First-principles data

HSE06 predicts that HgMgS2 (space group R-3m) (biaxially strained by +1% in the (0001) plane, cell otherwise fixed) has a calculated smallest valence-to-conduction band gap at the same k-point of 3.075 eV.
HSE06 predicts that AlLiPdZr (space group F-43m) has a calculated smallest valence-to-conduction band gap at the same k-point of 1.448 eV.
PBEsol+D3 predicts that InAlAsSb (space group Pmm2) (-1.2% uniaxial strain along [010]) has a calculated smallest valence-to-conduction band gap at the same k-point of 0.168 eV.
SCAN0 gives CsLiNaS4Ta (space group I-4) (1 GPa) a calculated smallest valence-to-conduction band gap at the same k-point of 4.582 eV.